First-principles data

LDA predicts that a freestanding sheet of 3R-MoSSe (thickness of 3 layers) (remark: doubtful) has an electron effective mass of 0.73 m0.